DFT results

At the r2SCAN+rVV10 level, amorphous Te-Ge-S (10 at.% Ge and 7 at.% S, balance Te) (remark: a learned potential made the glass; this method failed its lab check; its conductivities tend to be low) shows a Allen-Feldman thermal conductivity (600 K) of 0.132 W/(m K). According to r2SCAN+rVV10, amorphous silicon magnesium oxide (Si0.71Mg0.29O1.71) (remark: a learned potential made the glass; this method failed its lab check; its conductivities tend to be low) has a Allen-Feldman thermal conductivity (600 K) of 1.19 W/(m K). According to r2SCAN+rVV10, NbHfZrO<sub>x</sub> glass (Nb:Hf:Zr = 39:33:28) (remark: a learned potential made the glass; this method failed its lab check; its conductivities tend to be low) has a Allen-Feldman thermal conductivity (600 K) of 1.03 W/(m K). At the r2SCAN+rVV10 level, amorphous niobium titanium tantalum oxide (Nb0.36Ti0.36Ta0.28O2.32) (remark: a learned potential made the glass; this method failed its lab check; its conductivities tend to be low) shows a Allen-Feldman thermal conductivity (600 K) of 0.947 W/(m K). At the r2SCAN+rVV10 level, amorphous hafnium lanthanum aluminum tantalum oxide (Hf0.39La0.26Al0.24Ta0.11O1.805) (remark: a learned potential made the glass; this method failed its lab check; its conductivities tend to be low) shows a Allen-Feldman thermal conductivity (600 K) of 0.907 W/(m K). At the r2SCAN+rVV10 level, amorphous (Zr0.84Ti0.16)O2 (remark: a learned potential made the glass; this method failed its lab check; its conductivities tend to be low) shows a Allen-Feldman thermal conductivity (600 K) of 1.25 W/(m K). At the r2SCAN+rVV10 level, amorphous aluminum hafnium oxide (Al0.68Hf0.32O1.66) (remark: a learned potential made the glass; this method failed its lab check; its conductivities tend to be low) shows a Allen-Feldman thermal conductivity (100 K) of 0.389 W/(m K), a Allen-Feldman thermal conductivity (150 K) of 0.604 W/(m K), a Allen-Feldman thermal conductivity (200 K) of 0.779 W/(m K), a Allen-Feldman thermal conductivity (250 K) of 0.912 W/(m K), a Allen-Feldman thermal conductivity (400 K) of 1.14 W/(m K) and a Allen-Feldman thermal conductivity (500 K) of 1.21 W/(m K). According to r2SCAN+rVV10, amorphous (Zr0.56Ti0.44)O2 (remark: a learned potential made the glass; this method failed its lab check; its conductivities tend to be low) has a Allen-Feldman thermal conductivity (600 K) of 1.29 W/(m K). At the r2SCAN+rVV10 level, amorphous ITZO (In:Sn:Zn = 38:35:27) (remark: a learned potential made the glass; this method failed its lab check; its conductivities tend to be low) shows a Allen-Feldman thermal conductivity (600 K) of 0.911 W/(m K). At the r2SCAN+rVV10 level, amorphous Si19.8Al18.3O52.1N9.9 (remark: a learned potential made the glass; this method failed its lab check; its conductivities tend to be low) shows a Allen-Feldman thermal conductivity (600 K) of 1.41 W/(m K). At the r2SCAN+rVV10 level, amorphous Hf61Nb34Si5 oxide (remark: a learned potential made the glass; this method failed its lab check; its conductivities tend to be low) shows a Allen-Feldman thermal conductivity (100 K) of 0.370 W/(m K), a Allen-Feldman thermal conductivity (150 K) of 0.509 W/(m K), a Allen-Feldman thermal conductivity (200 K) of 0.615 W/(m K), a Allen-Feldman thermal conductivity (250 K) of 0.694 W/(m K), a Allen-Feldman thermal conductivity (400 K) of 0.829 W/(m K) and a Allen-Feldman thermal conductivity (500 K) of 0.872 W/(m K). According to r2SCAN+rVV10, amorphous zinc silicon gallium oxide (Zn0.46Si0.3Ga0.24O1.42) (remark: a learned potential made the glass; this method failed its lab check; its conductivities tend to be low) has a Allen-Feldman thermal conductivity (100 K) of 0.415 W/(m K), a Allen-Feldman thermal conductivity (150 K) of 0.533 W/(m K), a Allen-Feldman thermal conductivity (200 K) of 0.608 W/(m K), a Allen-Feldman thermal conductivity (250 K) of 0.658 W/(m K), a Allen-Feldman thermal conductivity (400 K) of 0.741 W/(m K) and a Allen-Feldman thermal conductivity (500 K) of 0.769 W/(m K). At the r2SCAN+rVV10 level, amorphous Si33.9Al8.5O11.5N46.1 (remark: a learned potential made the glass; this method failed its lab check; its conductivities tend to be low) shows a Allen-Feldman thermal conductivity (600 K) of 1.71 W/(m K). According to r2SCAN+rVV10, amorphous Al34Ge31Si30Sr5 oxide (remark: a learned potential made the glass; this method failed its lab check; its conductivities tend to be low) has a Allen-Feldman thermal conductivity (100 K) of 0.402 W/(m K), a Allen-Feldman thermal conductivity (150 K) of 0.548 W/(m K), a Allen-Feldman thermal conductivity (200 K) of 0.647 W/(m K), a Allen-Feldman thermal conductivity (250 K) of 0.717 W/(m K), a Allen-Feldman thermal conductivity (400 K) of 0.837 W/(m K) and a Allen-Feldman thermal conductivity (500 K) of 0.878 W/(m K). At the r2SCAN+rVV10 level, amorphous aluminum silicon potassium oxide (Al0.51Si0.39K0.1O1.595) (remark: a learned potential made the glass; this method failed its lab check; its conductivities tend to be low) shows a Allen-Feldman thermal conductivity (600 K) of 1.10 W/(m K). According to r2SCAN+rVV10, amorphous Ge-Te-Sb-As (30 at.% Te, 19 at.% Sb and 5 at.% As, balance Ge) (remark: a learned potential made the glass; this method failed its lab check; its conductivities tend to be low) has a Allen-Feldman thermal conductivity (600 K) of 0.173 W/(m K). At the r2SCAN+rVV10 level, amorphous indium zinc zirconium oxide (In0.47Zn0.3Zr0.23O1.465) (remark: a learned potential made the glass; this method failed its lab check; its conductivities tend to be low) shows a Allen-Feldman thermal conductivity (600 K) of 0.961 W/(m K). At the r2SCAN+rVV10 level, amorphous C:H (5 at.% H, ρ = 3.457 g/cm³) (remark: a learned potential made the glass; the glass is under strong stress; this method failed its lab check; its conductivities tend to be low) shows a Allen-Feldman thermal conductivity (100 K) of 0.486 W/(m K), a Allen-Feldman thermal conductivity (150 K) of 1.04 W/(m K), a Allen-Feldman thermal conductivity (200 K) of 1.64 W/(m K), a Allen-Feldman thermal conductivity (250 K) of 2.22 W/(m K), a Allen-Feldman thermal conductivity (400 K) of 3.53 W/(m K) and a Allen-Feldman thermal conductivity (500 K) of 4.09 W/(m K). At the r2SCAN+rVV10 level, amorphous Hf24.3Si11.4O50.2N14.1 (remark: a learned potential made the glass; this method failed its lab check; its conductivities tend to be low) shows a Allen-Feldman thermal conductivity (100 K) of 0.344 W/(m K), a Allen-Feldman thermal conductivity (150 K) of 0.465 W/(m K), a Allen-Feldman thermal conductivity (200 K) of 0.558 W/(m K), a Allen-Feldman thermal conductivity (250 K) of 0.628 W/(m K), a Allen-Feldman thermal conductivity (400 K) of 0.751 W/(m K) and a Allen-Feldman thermal conductivity (500 K) of 0.793 W/(m K). At the r2SCAN+rVV10 level, amorphous lanthanum hafnium aluminum oxide (La0.49Hf0.31Al0.2O1.655) (remark: a learned potential made the glass; this method failed its lab check; its conductivities tend to be low) shows a Allen-Feldman thermal conductivity (600 K) of 0.849 W/(m K). According to r2SCAN+rVV10, amorphous Ge-Se-Te-Sb (27 at.% Se, 26 at.% Te and 19 at.% Sb, balance Ge) (remark: a learned potential made the glass; this method failed its lab check; its conductivities tend to be low) has a Allen-Feldman thermal conductivity (100 K) of 0.150 W/(m K), a Allen-Feldman thermal conductivity (150 K) of 0.157 W/(m K), a Allen-Feldman thermal conductivity (200 K) of 0.160 W/(m K), a Allen-Feldman thermal conductivity (250 K) of 0.161 W/(m K), a Allen-Feldman thermal conductivity (400 K) of 0.163 W/(m K) and a Allen-Feldman thermal conductivity (500 K) of 0.163 W/(m K). At the r2SCAN+rVV10 level, amorphous Te-Ga-Sb (23 at.% Ga and 7 at.% Sb, balance Te) (remark: a learned potential made the glass; this method failed its lab check; its conductivities tend to be low) shows a Allen-Feldman thermal conductivity (600 K) of 0.135 W/(m K). According to r2SCAN+rVV10, amorphous silicon aluminum hafnium oxide (Si0.4Al0.31Hf0.29O1.845) (remark: a learned potential made the glass; this method failed its lab check; its conductivities tend to be low) has a Allen-Feldman thermal conductivity (600 K) of 0.893 W/(m K). According to r2SCAN+rVV10, amorphous hafnium silicon lanthanum oxide (Hf0.58Si0.24La0.18O1.91) (remark: a learned potential made the glass; this method failed its lab check; its conductivities tend to be low) has a Allen-Feldman thermal conductivity (100 K) of 0.363 W/(m K), a Allen-Feldman thermal conductivity (150 K) of 0.488 W/(m K), a Allen-Feldman thermal conductivity (200 K) of 0.580 W/(m K), a Allen-Feldman thermal conductivity (250 K) of 0.647 W/(m K), a Allen-Feldman thermal conductivity (400 K) of 0.756 W/(m K) and a Allen-Feldman thermal conductivity (500 K) of 0.791 W/(m K).